Calculated properties

RPBE predicts that a 2D sheet of HfS2 has a conduction band minimum below the vacuum level of 4.98 eV. r2SCAN+rVV10 predicts that ordered Sn0.3Si0.7 in R3m (-2.4% (0001) biaxial strain) has an energy difference ΔE with respect to the unstrained lattice of 15.63 meV per atom and a ⟨σ∥⟩ (tension positive) of -4.444 GPa. LDA predicts that Fe5Ni in P-6m2 (in the unit cell of Ru5Ni) has a total magnetic moment per atom of 2.25 Bohr magnetons per atom. PBE predicts that KSrHfBiO6 in F-43m has a mean atomic volume of 14.6 Å3/atom. r2SCAN+rVV10 gives Sb2Sn2Te5 in R3m (under biaxial strain of +2% in the (0001) plane, other dimensions fixed) a computed VBM–CBM gap of 0.00 eV. PET-OMAD-S (machine-learned potential) gives Au a K0 of 161 GPa. Experiment gives it a bulk modulus of 166 GPa (fcc). WC predicts that Au2AgSn in P-6m2 has a density of states N(E) averaged over approximately EF ± 0.2 eV of 0.509 states/eV per atom and an average Fermi velocity of 7.553 10⁵ m/s. PBEsol gives Al2N3Sc in P3m1 (ε_[1-100] = +3%, uniaxial) a unit cell dimension a of 3.304 angstrom, a lattice parameter c of 15.22 angstrom, a mass density of 3.313 g/cm^3, a mean distance to the closest neighbouring atom of 1.923 angstrom, a minimum first-shell distance around N of 1.884 angstrom and a first-shell N bond distance (max.) of 2.146 angstrom. PBEsol predicts that B2Fe2MnPd in Cmm2 (in the unit cell of MnFe2CoB2) has a total magnetic moment per atom of 0.67 Bohr magnetons per atom. r2SCAN predicts that BaHfO6SnSr in P4/nmm has a mean atomic volume of 14.0 Å3/atom. WC gives F3MnNa in Pm-3m a total magnetic moment per atom of 0.00 Bohr magnetons per atom. B3LYP gives Pb2S3Sn in P-3m1 (under 2 GPa pressure) a computed direct gap Eg,dir of 1.077 eV. rSCAN predicts that Al3Ga4Sb7 in R3m has a computed direct gap Eg,dir of 0.736 eV. r2SCAN gives AgAl in Cmmm (under 2.5 GPa pressure) a unit cell dimension a of 2.871 angstrom, a b lattice parameter of 4.986 angstrom, a lattice parameter c of 4.565 angstrom, a mass density of 6.855 g/cm^3, a mean distance to the closest neighbouring atom of 2.696 angstrom and a minimum first-shell distance around Ag of 2.696 angstrom. PBEsol gives ordered PbZr0.5Ti0.5O3 in P4/mmm (under 3 GPa pressure) a relative volume change of -1.630 %. PBE+D3(BJ)-ATM gives O7ScSi2Y in C2 (ε_[100] = -1%, uniaxial) a mean atomic volume of 12.2 Å3/atom.